Within HSE06@PBE, Hf2ZrSnO8 in #1 (+2.4% axial strain along [001] at fixed cross-section) is found to have a calculated band gap of 5.2 eV.

Na6Cl5Br in Cmmm (-0.5% biaxial strain in the (010) plane) was studied in DFT (PBE) (remark: doubtful), where its hole mass (harmonic mean over directions) equals 1.351 m_e.

Within DFT (PBEsol), TaSi2CGe2 in #156 is found to have a density of states within about 0.2 eV of the Fermi level of 0.355 states/eV per atom.

A freestanding sheet of ZnSiS3 was studied in DFT (r2SCAN) (remark: doubtful), where its work function equals 5.3 eV.